DFT results

At the r2SCAN-D4//PBE0-D3(BJ) level, the gas-phase reaction SiMeCl3 + NH3 → SiCl3(NH2) + CH4 (remark: not checked against measurements; the barrier from the reactants' complex may be much higher) shows a one-step activation enthalpy at 298 K relative to the separated reactants of 190.0 kJ mol⁻¹.
According to PBE0-D3(BJ)//ωB97X-D3(BJ), the gas-phase reaction HfCl4 + Si(OCH3)(OSiH3)3 → Hf(CH3O)Cl3 + SiCl(OSiH3)3 (second reactant: a molecular model of a methoxy group; surface modeled: silica) (remark: not checked against measurements; the saddle lies below the separated products; another of the model's groups binds in the highest saddle, which may lie too low) has a Δ‡H at 298 K (singlet PES, referenced to separated reactants) of 1.7 kJ mol⁻¹.
According to CCSD(T)//PBE0-D3(BJ), the gas-phase reaction Ag(NMe2) → AgH + MeN=CH2 (remark: not checked against measurements) has an enthalpy of activation at 298 K (one step) of 152.9 kJ mol⁻¹.
According to r2SCAN-D4//PBE0-D3(BJ), the gas-phase reaction SiMe3(NMe2) + HF → SiMe3F + HNMe2 (remark: not checked against measurements; the barrier from the reactants' complex may be much higher) has a one-step activation enthalpy at 298 K relative to the separated reactants of 1.9 kJ mol⁻¹.
At the CCSD(T)//ωB97M-V level, the gas-phase reaction AlHMe2 + HF → AlMe2F + H2 (remark: not checked against measurements; the reactants first form a complex; the barrier from the reactants' complex may be much higher) shows a one-step activation enthalpy at 298 K relative to the separated reactants of -34.0 kJ mol⁻¹.
At the r2SCAN-D4//PBE0-D3(BJ) level, the gas-phase reaction BH2Me → BH + CH4 (remark: not checked against measurements) shows an enthalpy of activation at 298 K (one step) of 378.1 kJ mol⁻¹.
At the RPBE//PBE0-D3(BJ) level, the gas-phase reaction Al(CH3CH(CH2)CH3)2Br → Al(CH3CH(CH2)CH3)(CH3)Br + CH3CHCH2 (remark: the same calculation in ωB97M-V missed its lab check on main-group barriers) shows an activation enthalpy at 298 K (one step) of 134.7 kJ mol⁻¹.
At the PBE0-D3(BJ) level, the gas-phase reaction V(NEtMe)4 + NH3 → V(NH2)(NEtMe)3 + HNEtMe (remark: not checked against measurements; the barrier from the reactants' complex may be much higher) shows a one-step activation enthalpy at 298 K relative to the separated reactants of 62.0 kJ mol⁻¹ and an entropy change from separated reactants to the transition state of one step (298 K, 1 bar) of -190 J/(mol K).
At the PW6B95-D3(BJ)//ωB97X-D3(BJ) level, the abstraction reaction HfCl4 + H → HfCl3 + HCl in the gas phase (remark: the same calculation in ωB97M-V missed its lab check on activation energies; the saddle lies below the separated products; strong spin-orbit coupling is left out) shows an enthalpic barrier at 298 K from infinitely separated reactants along the doublet reaction path of 69.5 kJ mol⁻¹.
At the ωB97M(2)//PBE0-D3(BJ) level, the gas-phase reaction LiCp + H2O → Li(OH) + CpH (remark: not checked against measurements; the saddle lies below the separated products; the barrier from the reactants' complex may be much higher) shows a one-step activation enthalpy at 298 K relative to the separated reactants of 42.5 kJ mol⁻¹.
At the PW6B95-D3(BJ)//ωB97X-D3(BJ) level, the gas-phase formation of W(NH2NH)F5 and HF from WF6 and N2H4 by protonolysis (remark: the same calculation in ωB97M-V missed its lab check on activation energies) shows a Δ‡H at 298 K (singlet PES, referenced to separated reactants) of 67.5 kJ mol⁻¹.
According to r2SCAN-D4//ωB97X-D3(BJ), the gas-phase ligand-exchange reaction SiHCl3 + SiH3N(CH3)2 → SiCl3N(CH3)2 + SiH4 (remark: not checked against measurements; part of the path wasn't followed, so the barrier may be higher) has a Δ‡H at 298 K (singlet PES, referenced to separated reactants) of 72.0 kJ mol⁻¹.
At the PW6B95-D3(BJ)//ωB97X-D3(BJ) level, the gas-phase protolysis IrF6 + (CH3)3CNH2 → Ir((CH3)3CNH)F5 + HF (remark: the same calculation in ωB97M-V missed its lab check on activation energies; strong spin-orbit coupling is left out) shows a ΔH‡(298 K) from separated reactants on the quartet surface of 42.5 kJ mol⁻¹.
At the optB88-vdW//PBE0-D3(BJ) level, the gas-phase reaction Al(CH3CH(CH2)CH3)2(CH2CHCH2) → Al(CH3CH(CH2)CH3)(CH2CHCH2)(CH3) + CH3CHCH2 (remark: the same calculation in ωB97M-V missed its lab check on main-group barriers; a bond opens before this saddle, over an unknown barrier) shows an activation enthalpy at 298 K (one step) of 130.9 kJ mol⁻¹.
According to ωB97M-V//ωB97X-D3(BJ), the gas-phase protolysis Pt(CH3)3Cp + HCOOH → Pt(HCOO)(CH3)2Cp + CH4 (remark: this method missed its lab check on activation energies) has a Δ‡H at 298 K (singlet PES, referenced to separated reactants) of 125.2 kJ mol⁻¹.
At the ωB97M(2)//PBE0-D3(BJ) level, the gas-phase reaction Si(vinyl)F3 → SiHF3 + C2H2 (remark: not checked against measurements) shows an enthalpy of activation at 298 K (one step) of 383.3 kJ mol⁻¹.
According to ωB97M(2)//PBE0-D3(BJ), the gas-phase reaction CaEt2 → CaHEt + C2H4 (remark: not checked against measurements; the saddle lies below the separated products) has an enthalpy of activation at 298 K (one step) of 77.1 kJ mol⁻¹.
At the r2SCAN-D4//ωB97X-D3(BJ) level, the gas-phase reaction Si(CH3)3(NHSi(CH3)3) + cyclo[OSiH2OSiH2] → Si(CH3)3(NHSiH2OSiH2OSi(CH3)3) (second reactant: a molecular model of a siloxane ring of two Si; surface modeled: silica) (remark: not checked against measurements) shows a Δ‡H at 298 K (singlet PES, referenced to separated reactants) of 43.4 kJ mol⁻¹.
At the CCSD(T)//PBE0-D3(BJ) level, the gas-phase reaction AlEtCl2 → AlHCl2 + C2H4 (remark: the same calculation in ωB97M-V missed its lab check) shows an enthalpy of activation at 298 K (one step) of 157.5 kJ mol⁻¹.
At the ωB97M-V//ωB97X-D3(BJ) level, the reaction TaF5(g) + SiH2Cl2(g) → Ta(SiHCl2)F4(g) + HF(g) (remark: not checked against measurements; the saddle lies below the separated products) shows a Δ‡H at 298 K (singlet PES, referenced to separated reactants) of 173.8 kJ mol⁻¹.
At the r2SCAN+rVV10//PBE0-D3(BJ) level, the gas-phase reaction CH3CH(CH3)NH2 → CH3CHCH2 + NH3 (remark: the same calculation in ωB97M-V missed its lab check on main-group barriers) shows an activation enthalpy at 298 K (one step) of 275.1 kJ mol⁻¹.
At the PBE0-D3(BJ) level, the gas-phase reaction Co(acac)2 → Co(acac)(CH3) + CH3C(O)CHCO (acac: acetylacetonate) (remark: the same calculation in ωB97M-V missed its lab check on main-group barriers; the saddle lies below the separated products; a bond opens before this saddle, over an unknown barrier) shows an activation enthalpy at 298 K (one step) of 253.2 kJ mol⁻¹ and an Eyring activation entropy at 298 K and 1 bar (single step) of 26 J/(mol K).
At the CCSD(T)//PBE0-D3(BJ) level, the gas-phase reaction Ru(EtCp)(dmpd) + NH3 → Ru(dmpd)(NH2) + EtCpH (dmpd: 2,4-dimethylpentadienyl) (remark: not checked against measurements; the saddle lies below the separated products; the barrier from the reactants' complex may be much higher) shows a one-step activation enthalpy at 298 K relative to the separated reactants of 189.2 kJ mol⁻¹.
According to r2SCAN-D4//ωB97X-D3(BJ) (ωB97X-V for some structures), the gas-phase reaction Ru(C6H6) + C6H5OH → RuH(OC6H5)(C6H6) (second reactant: a molecular model of a phenolic hydroxyl; surface modeled: an oxidised carbon mask, or a resist) (remark: not checked against measurements; another of the model's groups binds in the highest saddle, which may lie too low) has an enthalpy of activation at 298 K (triplet pathway, from separated reactants) of -31.6 kJ mol⁻¹.